1. lithium iron phosphate (space group No. 63), Cr at the Fe position (CrFe), 1 out of 4: HSE06 substitutional energy -0.43 eV
2. La₃CuAl₃Si₂ (space group No. 157), neutral Al vacancy (VAl), pure-element reservoirs, 27-atom supercell: PBEsol E_f 1.49 eV
3. germanium dioxide(010) slab (space group No. 33), 14.3 Å slab: r2SCAN electron affinity χ 5.32 eV
4. Cr₂CoC(100) slab (space group No. 62), 7.7 Å slab: LDA DOS within ~0.2 eV of EF 1.259 states/eV per atom, degree of spin polarisation around EF -5.29 %, highest spin moment of any atom 0.789 μB
5. Sc₃RhCu₂, thin film exposing the (10-10) face, approx. thickness: 8 Å, orientation: {211} (parent cubic basis), substitution: Ni for outermost Cu: PBEsol average nearest-neighbor distance ⟨dNN⟩ 2.588 Å, vertical distance between the top and bottom atoms 6.484 Å, nearest-neighbor distance between a substituted site and the rest of the film 2.405 Å
6. Rb₃NaBe₂F₈ (space group No. 164), neutral Na self-interstitial (Naᵢ), pure-element reservoirs, 28-atom supercell: PBEsol E_f 2.44 eV
7. ZrSeTe (space group P21/m), sheet, 1 layer: HSE06+D3(BJ) (remark: doubtful: it includes the strain energy of another functional's geometry) formation energy per atom -1.10 eV per atom
8. TiSi₂NbC₄ (space group No. 156), neutral C vacancy (VC) (next to 1 Si and 3 Ti), 32-site supercell: HSE06 DOS within ~0.4 eV of EF 0.188 states/eV per atom
9. Sc₄Pt₂NiZn (space group No. 166), Ta at the Sc position (TaSc) (14-fold site), 1 out of 16: r2SCAN+SOC substitutional energy 1.44 eV
10. ZrIBr₂ (space group No. 38), Se at the Br position (SeBr) (site 1 of 3), 1 out of 16: r2SCAN+D3(BJ) unit cell dimension a 6.342 Å, lattice parameter b 12.43 Å, cell length c 6.912 Å, average of the 2 shortest interatomic distances from the doping site 2.565 Å, change in cell volume per atom -1.109 %
11. Mg₄SiGeO₈ (space group No. 156): r2SCAN+D3(BJ) me* 0.44 m₀
12. Co8Fe3Ru3Ni2 (space group Fmm2): PBEsol DOS within ~0.4 eV of EF 1.472 states/eV per atom, degree of spin polarisation around EF -5.18 %, highest spin moment of any atom 2.482 μB
13. LaPt₄Ni (space group No. 191): WC average volume per atom 17.5 Å3/atom
14. HgTe (space group F-43m), Rh substituting for Hg, 1 in 16: r2SCAN+rVV10 (remark: doubtful) total spin moment per cell 1 μB, highest spin moment of any atom 0.553 μB
15. Sc₂Ag₂C(11-20) slab (space group No. 166), 9.7 Å slab: HSE06 DOS within ~0.2 eV of EF 0.390 states/eV per atom
16. KLaTi2O6 (space group C2/m), S substituting for O (4-fold site), 1 in 18: PBEsol substitutional energy 2.86 eV
17. NiMo₃Al₂B₄ (space group No. 8): r2SCAN average volume per atom 10.8 Å3/atom
18. Ir₃Co₄ (space group No. 2): PBEsol lowest zone-centre optic mode frequency (negative when imaginary) 108.3 cm⁻¹
19. Pb₄SSeTe₂(010) slab (space group No. 12), 4.4 Å slab: r2SCAN surface energy γ 0.21 J/m2
20. MoCuAl₄ (space group No. 139), neutral Cu vacancy (VCu), 24-site supercell: r2SCAN+D3(BJ) DOS within ~0.4 eV of EF 0.163 states/eV per atom
21. NaInTiF₆ (space group No. 149), Cl at the F position (ClF), 1 out of 18: LDA (remark: doubtful: it includes the strain energy of another functional's geometry) substitutional energy 2.30 eV
22. AuCu₁₄Al (space group No. 38): r2SCAN DOS within ~0.4 eV of EF 0.296 states/eV per atom
23. ordered NbSe₀.₂₅S₁.₇₅ (space group No. 156): GFN1-xTB (tight binding) (remark: doubtful: it relaxed to a cell whose proportions differ from the given one's by over 8%) DOS within ~0.4 eV of EF 1.000 states/eV per atom, mixing energy relative to NbSe₂ and NbS₂ in the P-3m1 structure -25.03 meV per atom
24. RbLiZnO₂(100) slab (space group No. 119), 7.0 Å slab: HISS (remark: doubtful: it includes the strain energy of another functional's geometry) surface energy γ 0.67 J/m2